Calculated properties

1. S$_{6}$Si$_{2}$Zr (P2$_{1}$/c, monoclinic): r2SCAN+D4 mean atomic volume 23 A^3/atom
2. La2MgCo4 (Cmmm): DFT-r2SCAN (remark: the magnetic order is undecided) net magnetization 0.9 μB/atom
3. Au$_{2}$CrNbV$_{4}$ (P-4m2, tetragonal), (212) surface plane: DFT-r2SCAN specific surface energy 2.3 J m-2
4. CoMnNiSi (F-43m, cubic): DFT-r2SCAN net magnetization 1.5 μB/atom
5. Sn3S5 (C2/m): r2SCAN+rVV10 mean atomic volume 24 A^3/atom
6. La2ZnNiS6 (Pc): r2SCAN+rVV10 (remark: the magnetic order is undecided) net magnetization 0.0 μB/atom
7. BeBrCl (Cmc2$_{1}$, orthorhombic): rev-vdW-DF2 net magnetization 0.0 μB/atom
8. Bi$_{5}$Ni$_{2}$ScY$_{2}$ (P3m1, trigonal): r2SCAN+rVV10 mean atomic volume 26 A^3/atom
9. Ti2W8Mn5 (P42/mnm): DFT-r2SCAN (remark: the magnetic order is undecided) net magnetization 0.1 μB/atom
10. AcInSe$_{2}$ (I4$_{1}$/amd, tetragonal): DFT-HSE06 calculated band gap 0.7 eV
11. rhombohedral GeSe (R3m), no spin: r2SCAN+rVV10 ρ$_{calc}$ 5.49 g/cm3, crystal binding energy relative to isolated atoms 3.57 eV per atom [experiment: GeSe (Pnma): cohesive energy 642 kJ/mol (heats of formation); GeSe (orthorhombic, Pnma): density 5.52 g/cm³]
12. Ni9Te2S4 (P321): DFT-r2SCAN K$_{0}$ 119 GPa